crystal  symmetry  functional  result
Ge7Si9  Pm  DFT-r2SCAN  Pugh ratio (K/G) 1.35; longitudinal elastic wave velocity (vl) 6.77 km/s; sound velocity vT (shear mode) 4.14 km/s; average elastic wave velocity vm 4.57 km/s; Debye temp. 491 K; amorphous limit of the lattice thermal conductivity 1.1 W/m-K
rubidium nickel osmium oxide Rb2NiOsO6  P-3m1, trigonal  r2SCAN+U shifted to the HSE06 gap  real part of the refractive index at 589 nm with the electric field perpendicular to c 2.43; refractive index nc at 589 nm 3.57